Calculated properties

Q: What does r2SCAN with HSE06 band edges give for interstitial N in alpha-quartz SiO2 (P3221) (remark: further charges may be stable)?
A: The number of unpaired spins in charge state +3 is 0.00, the number of unpaired spins in charge state +2 is 1, the number of unpaired spins in charge state +1 is 0.00, the number of unpaired spins in charge state 0 is 1, the number of unpaired spins in charge state -1 is 0.00 and the number of unpaired spins in charge state -3 is 0.00.

Q: What does r2SCAN+rVV10 with HSE06 band edges give for a Zn antisite on the Sn site in Zn2SnSe4 (#82) (remark: further charges may be stable)?
A: The number of unpaired spins in charge state -1 is 1 and the number of unpaired spins in charge state -2 is 0.00.

Task: estimate the r2SCAN with HSE06 band edges result for F vacancy in Ba3AlF9 (Pnma) (site 4c at 0.36 0.25 0.65).
Answer: number of unpaired spins in charge state +1 0.00, number of unpaired spins in charge state 0 1 and number of unpaired spins in charge state -1 0.00

Q: What does r2SCAN with HSE06 band edges give for a vacancy on the Te sublattice in BaWTeO5F2 (#14) (remark: further charges may be stable)?
A: The number of unpaired spins in charge state +2 is 0.00, the number of unpaired spins in charge state 0 is 2, the number of unpaired spins in charge state -2 is 0.00, the number of unpaired spins in charge state -3 is 1 and the number of unpaired spins in charge state -4 is 0.00.

Q: What does r2SCAN+rVV10 with HSE06 band edges give for N on Se's site in rock-salt SrSe (Fm-3m)?
A: The number of unpaired spins in charge state +2 is 1, the number of unpaired spins in charge state +1 is 2, the number of unpaired spins in charge state 0 is 1 and the number of unpaired spins in charge state -1 is 0.00.

Task: estimate the r2SCAN+rVV10 with HSE06 band edges result for a vacancy on the Se sublattice in Cu2HgSiTe2Se2 (#5).
Answer: number of unpaired spins in charge state 0 0.00 and number of unpaired spins in charge state -1 1

Q: What does r2SCAN with HSE06 band edges give for N at the O position in dizinc stannate (#65) (Wyckoff position 4g (0.25, 0, 0)) (remark: further charges may be stable)?
A: The number of unpaired spins in charge state 0 is 1 and the number of unpaired spins in charge state -1 is 0.00.

Task: estimate the r2SCAN with HSE06 band edges result for H in an interstitial position in BiSnSbO6 (#149).
Answer: number of unpaired spins in charge state +1 0.00, number of unpaired spins in charge state 0 1 and number of unpaired spins in charge state -1 0.00

Task: estimate the r2SCAN with HSE06 band edges result for Se at the As position in Ti2Ir2BiAs (#6) (site 1b, x/a = 0.62, y/b = 0.5, z/c = 0.39) (remark: further charges may be stable).
Answer: number of unpaired spins in charge state +1 0.00 and number of unpaired spins in charge state 0 1

Task: estimate the r2SCAN with HSE06 band edges result for Ag in an interstitial position in β-gallia.
Answer: number of unpaired spins in charge state +3 0.00, number of unpaired spins in charge state +2 1 and number of unpaired spins in charge state +1 0.00

Task: estimate the r2SCAN with HSE06 band edges result for Cu in an interstitial position in Cs4Mg3H10 (#64) (remark: further charges may be stable).
Answer: number of unpaired spins in charge state +3 0.00, number of unpaired spins in charge state +2 1, number of unpaired spins in charge state +1 0.00, number of unpaired spins in charge state 0 1 and number of unpaired spins in charge state -1 0.00

Q: What does r2SCAN with HSE06 band edges give for a Sb self-interstitial in ordered AlSb0.125As0.875 (#216)?
A: The number of unpaired spins in charge state +3 is 0.00, the number of unpaired spins in charge state +1 is 0.00, the number of unpaired spins in charge state 0 is 1 and the number of unpaired spins in charge state -1 is 0.00.

Q: What does r2SCAN with HSE06 band edges give for a S self-interstitial in Al2CS (#122)?
A: The number of unpaired spins in charge state +1 is 1 and the number of unpaired spins in charge state 0 is 0.00.

Task: estimate the r2SCAN+rVV10 with HSE06 band edges result for a vacancy on the C sublattice in C14H6K2O18Tb2 (#2) (Wyckoff position 2i (0.47, 0.66, 0.96)) (remark: further charges may be stable).
Answer: number of unpaired spins in charge state +1 1 and number of unpaired spins in charge state 0 0.00

Q: What does r2SCAN with HSE06 band edges give for N on Sb's site in half-Heusler HfCoSb (F-43m) (remark: further charges may be stable)?
A: The number of unpaired spins in charge state +2 is 2, the number of unpaired spins in charge state -1 is 1, the number of unpaired spins in charge state -2 is 0.00, the number of unpaired spins in charge state -3 is 1 and the number of unpaired spins in charge state -4 is 0.00.

Task: estimate the r2SCAN with HSE06 band edges result for a vacancy on the O sublattice in strontium dinitrate (#205).
Answer: number of unpaired spins in charge state +1 1 and number of unpaired spins in charge state 0 0.00